Calculated properties

We ran rev-vdW-DF2 on GeBrF [Pnma] and found that its magnetic moment is 0.00 μB/atom. When 4Hc-TaSe₂ [P6₃mc] is calculated with optB86b-vdW, the magnetic moment is 0.00 μB/atom. When PtLi₃Si [R3m] is calculated with PBEsol, the magnetic moment is 0.00 μB/atom. When ZrMg₂ [P4/nmm] is calculated with r2SCAN (remark: the magnetic order is undecided), the magnetic moment is 0.04 μB/atom. We ran r2SCAN+rVV10 on SnAl₂O₄ [Ama2] and found that its magnetic moment is 0.00 μB/atom. When SrTlPS₄ [Pnma] is calculated with r2SCAN+rVV10, the magnetic moment is 0.00 μB/atom. We ran r2SCAN+D4 on ZrTi2S6 [C2/m] and found that its magnetic moment is 0.00 μB/atom. We ran r2SCAN+rVV10 on AlLiK₂H₃F₃ [R3m] and found that its magnetic moment is 0.00 μB/atom.